the reaction Ir(cyclo[CCHCHCHCH])(CO)2* → Ir(CO)2* + cyclo[CCHCHCHCH]* on Ir(111) / r²SCAN+rVV10//rev-vdW-DF2 (remark: this method puts whole depositions too far uphill) / reaction energy (each species adsorbed separately) 0.76 eV
the reaction AlHF2* → AlHF* + F* on Al/Ir-terminated IrAl(110) / optB88-vdW//rev-vdW-DF2 (remark: this method puts whole depositions too far uphill; a bond is so stretched that an adsorbate may be little more than its pieces) / reaction energy (each species adsorbed separately) 1.00 eV